First-principles data

Calculations on the third transition state in the aqueous cleavage of the Ge-Ge bond of Ge(OH)2F-GeH3 (a cluster model of germanium) by HF (3 further explicit waters, etchant at 1 mol/L, associative path; at this point: 2 H transfers) with B3LYP-D4/C-PCM yield a Ge–Ge distance to the leaving group of 4.242 Å and a modulus of the imaginary frequency ωi of 720 cm^-1. Calculations on the first intermediate in the aqueous cleavage of the Ge-Ge bond of Ge(GeH3)(OH)F-GeH3 (a cluster model of germanium) by water (3 further explicit waters, in pure water, associative path; at this point: adduct) with B3LYP-D4/C-PCM yield a Ge–Ge distance to the leaving group of 2.449 Å. Calculations on the first transition state in the aqueous cleavage of the Ge-Ge bond of Ge(OH)3-GeH3 (a cluster model of germanium) by F⁻ with NH4⁺ (3 further explicit waters, etchant at 1 mol/L, its parts already together, associative path; at this point: Ge-F forms) with B3LYP-D4/C-PCM yield a Ge–Ge distance to the leaving group of 2.429 Å, a modulus of the imaginary frequency ωi of 53 cm^-1, a Ge-F distance (forming bond) of 2.363 Å and a bond angle between the attacking and departing groups of 80 deg. Calculations on the transition state in the aqueous oxidation of the Ge-Ge bond of GeH(GeH3)(SiH3)-GeH3 (a cluster model of SiGe) by peracetic acid (3 further explicit waters, etchant at 1 mol/L, one-step oxidation; at this point: 2 Ge-O bonds form, Ge-Ge breaks, O-O breaks and H transfer) with B3LYP-D4/C-PCM yield a Ge–Ge distance to the leaving group of 2.586 Å, a modulus of the imaginary frequency ωi of 499 cm^-1, a Ge-O distance (forming bond) of 2.391 Å and a bond angle between the attacking and departing groups of 59 deg.